DFT results

* cubic AlIr (space group Pm-3m), glide on (112) with slip vector 1/2[11-1]: LDA on r²SCAN geometries (remark: not checked against measurements) generalised stacking fault energy at complete slip, with relaxation restricted to the normal direction 1624 mJ/m²